Calculated properties

formula  case  method  remark  result
the reaction Ni(tmeda)Cl* + AlH3Cl* → NiH(tmeda)Cl* + AlH2Cl* on Al-terminated Ni2Al3(10-11)  tmeda: tetramethylethylenediamine  rev-vdW-DF2  this method missed its lab check; the barrier may be far too high, as the path may not begin at the reactant's lowest pose; only an estimate, as no saddle converged  reaction barrier referenced to the separately adsorbed reactants 0.57 eV
reaction Ru(Cp)* + H* → Ru* + CpH* on Al/Ru-terminated RuAl(110)  -  optB88-vdW//rev-vdW-DF2  the same calculation in rev-vdW-DF2 missed its lab check; only an estimate, as no saddle converged  reaction barrier referenced to the separately adsorbed reactants 2.43 eV
hfac* + O* → CF₃C(O)CC(CF₃)O* + OH* over the (100) facet of Rh  hfac: hexafluoroacetylacetonate  rev-vdW-DF2  this method missed its lab check; the barrier may be too low, as DFT didn't follow the whole path  reaction barrier referenced to the separately adsorbed reactants 1.16 eV
surface reaction H₂O(ads) + I(ads) → HI(ads) + OH(ads) on Mo(110) bearing 6.2 preadsorbed I per nm²  1.12 nm² of surface per periodic cell  rev-vdW-DF2  this method missed its lab check on clean surfaces' barriers; the path may rise further; only an estimate, as no saddle converged  reaction barrier referenced to the separately adsorbed reactants 1.09 eV; reverse barrier height, Eb,rev, from products at infinite separation on the surface 0.08 eV
Ir(CH₂CHCH₂)₂* + O* -> Ir(CH₂CHCH₂)(CH₂CCH₂)* + OH* on Ir (111)  -  r2SCAN+rVV10//rev-vdW-DF2  the same calculation in rev-vdW-DF2 missed its lab check  reaction barrier referenced to the separately adsorbed reactants 1.26 eV
reaction Mo(N(CH3)2)4* + H* → Mo(N(CH3)2)3* + HN(CH3)2* on Si-terminated hexagonal MoSi2(10-11)  -  optB88-vdW//rev-vdW-DF2  the same calculation in rev-vdW-DF2 missed its lab check; only an estimate, as no saddle converged; further bonds break past the saddle  reaction barrier referenced to the separately adsorbed reactants 1.02 eV
reaction WCl₅* + Si* -> WCl₄* + SiCl* on silicon-terminated tetragonal WSi₂(112) precovered with 14.5 Si/nm²  1.24 nm² of surface per periodic cell  rev-vdW-DF2  this method missed its lab check on clean surfaces' barriers; the barrier may be too high, as the path starts above the reactants' lowest state; the surface itself rearranges; the search may have missed a lower arrangement of the layer; the path may rise further; only an estimate, as no saddle converged; further bonds break past the saddle  reaction barrier referenced to the separately adsorbed reactants 1.67 eV
the reaction Ru(C2H5)Cp(CO)2* + H* → Ru(C2H5)(CO)2* + CpH* on Ru(10-11)  -  r2SCAN+rVV10//rev-vdW-DF2  the same calculation in rev-vdW-DF2 missed its lab check; the saddle is only one stage's, and another may be higher; DFT didn't follow the whole path  reaction barrier referenced to the separately adsorbed reactants 0.99 eV
reaction of adsorbed TiBr₄ with adsorbed SiI₃ to adsorbed TiBr₃ and adsorbed SiBrI₃ on Si-terminated TiSi(210) (axes b < c < a)  -  rev-vdW-DF2  this method missed its lab check; an adsorbate has partly split; close to its periodic image, so may depend on the cell's size  reaction barrier referenced to the separately adsorbed reactants 1.15 eV
the reaction NH3* + O* → NH2* + OH* on Hf/N-terminated HfN(100)  -  r2SCAN+rVV10//rev-vdW-DF2  the same calculation in rev-vdW-DF2 missed its lab check; a lower minimum lies just before the saddle; the top lies below the separated reactants or products  reaction barrier referenced to the separately adsorbed reactants -0.50 eV
the reaction HfCpCl3* + SiH3* → HfCpCl2* + SiH3Cl* on Si-terminated HfSi(210) (axes b < c < a)  -  rev-vdW-DF2  this method missed its lab check  reaction barrier referenced to the separately adsorbed reactants 0.79 eV
reaction Si2H6* + Cl* → SiH3SiH2* + HCl* on Ru/Si-terminated CsCl-type RuSi(110) precovered with 7.2 Cl per nm²  0.97 nm² of surface per periodic cell  r2SCAN+rVV10//rev-vdW-DF2  the same calculation in rev-vdW-DF2 missed its lab check on clean surfaces' barriers; the surface itself rearranges; the layer rearranges into a higher form than its reference, and a lower one may exist; the barrier may be far too high, as the path may not begin at the reactant's lowest pose  reaction barrier referenced to the separately adsorbed reactants 1.60 eV